First-principles data

| Compound | Symmetry | Case | Method | Result |
|---|---|---|---|---|
| Sr2Ta2O7 | Fd-3m | - | DFT-PBE | a-axis length 10.72 Å |
| CGe3 | P3m1, #156 | Si_Ge (site 6 of 6), sublattice concentration 1/24 | DFT-PBEsol | a-axis length 3.599 Å; lattice constant c 12.18 Å; avg. dopant–NN distance (4 neighbors) 2.330 Å; per-atom volume change ΔV/V0 -0.447 % |
| Ge2HfO8Zr | I-4m2, #119 | In_Ge (site 1 of 2), sublattice concentration 1/6 | DFT-PBEsol | a-axis length 6.708 Å; lattice constant c 6.406 Å; avg. dopant–NN distance (4 neighbors) 1.965 Å; per-atom volume change ΔV/V0 2.216 % |
| HfN2Ti | Pmmn, #59 | - | DFT-r2SCAN | a-axis length 3.052 Å; b lattice parameter 5.286 Å; lattice constant c 5.251 Å |
| YSc5N6 | P2/m | Ga substituting for Sc (site 1 of 3), 1 in 10 | DFT-PBEsol | a-axis length 5.552 Å; b lattice parameter 3.201 Å; lattice constant c 7.831 Å; avg. dopant–NN distance (6 neighbors) 2.229 Å; per-atom volume change ΔV/V0 -0.963 % |
| CdMg5O6 | C2/m, #12 | - | DFT-PBEsol | a-axis length 15.87 Å; b lattice parameter 3.038 Å; lattice constant c 5.287 Å |
| Al2InGaO6 | P-3m1 | - | DFT (LDA) | a-axis length 3.139 Å; lattice constant c 11.73 Å |
| Hf3N5Ti2 | R-3m, #166 | - | DFT-PBE | a-axis length 3.150 Å; lattice constant c 38.23 Å |